Task: estimate the HSE06@PBE result for ordered Ga0.5Al0.5N (P3m1, No. 156) (P3m1 order with 17% unlike pairs).
Answer: calculated energy band gap 3.9 eV